We ran r2SCAN+U on orthorhombic LiFeCl4 [Fdd2] and found that its calculated lowest direct bandgap is 2.01 eV.

When triclinic Na2CuCoF6 [P-1] is calculated with DFT (r2SCAN), the maximum local magnetic moment is 2.53 μ_B, the saturation magnetization is 0.00 T and the min(E_non-FM) − EFM is -36 meV per magnetic atom.

We ran r2SCAN+rVV10 on tetragonal K2NaSb [P4/nmm] and found that its magnetization M is 0.00 μ_B/atom.

We ran DFT (r2SCAN) on tetragonal YIrPtSnSi [P4/nmm] and found that its magnetization M is 0.00 μ_B/atom.

When Na2LiAlH6 [Fm-3m] is calculated with DFT (r2SCAN), the mass per unit volume is 1.47 g cm⁻³, the signed distance to the hull of all other phases (positive above) is -10 meV per atom and the cohesive energy per atom is 2.44 eV atom⁻¹. Measurements on Na2LiAlH6 (Fm-3m) find a density of 1.405 g/cm³.

When rhombohedral Tl2GaTe3O12 [R-3m] is calculated with DFT (r2SCAN), the ΔEf is -1.09 eV atom⁻¹.

We ran DFT (r2SCAN) on Tl5Zn2F13 [I4/mmm] and found that its mass per unit volume is 8.04 g cm⁻³, its signed distance to the hull of all other phases (positive above) is 37 meV per atom and its cohesive energy per atom is 3.39 eV atom⁻¹.

We ran DFT-PBE on hexagonal Ti2VIr3Ga3 [P6_3/mmc] and found that its mass per unit volume is 11.70 g cm⁻³, its signed distance to the hull of all other phases (positive above) is 21 meV per atom, its cohesive energy per atom is 5.69 eV atom⁻¹ and its density of states at the Fermi level is 0.51 per eV per atom.

We ran r2SCAN+rVV10 on trigonal ordered CoBr1.5Cl0.5 [P3m1] and found that its ΔEf is -0.62 eV atom⁻¹.

When orthorhombic LiAlS2 [Pna2_1] is calculated with hybrid DFT (HSE06), the magnetization M is 0.00 μ_B/atom.

When monoclinic CeCuF6 [C2/m] is calculated with r2SCAN+rVV10, the ΔEf is -3.12 eV atom⁻¹.

We ran DFT (r2SCAN) on rhombohedral RbICl2 [R-3m] and found that its mean atomic volume is 33.8 Å³/atom.

When rhombohedral Pb2P2Se6 [R-3] is calculated with r2SCAN+rVV10, the mean atomic volume is 27.8 Å³/atom.

We ran DFT (r2SCAN) on trigonal ordered Sr0.5Ca0.5MnOS [P3m1] and found that its maximum local magnetic moment is 3.69 μ_B, its saturation magnetization is 0.00 T and its min(E_non-FM) − EFM is -112 meV per magnetic atom.

We ran hybrid DFT (HSE06) on monoclinic BiAsPoSe2 [P2_1/c] and found that its calculated lowest direct bandgap is 1.19 eV.

We ran DFT (r2SCAN) on orthorhombic La2CeO5 [Pnma] and found that its mean atomic volume is 14.5 Å³/atom.